DFT results

GFN1-xTB (tight binding) gives Al2AsGa2NP2 (space group Pm, monoclinic) a Ga2Al2NP3–Ga2Al2NAs3 mixing energy (Pm endmembers as reference) of -9.092 meV/atom.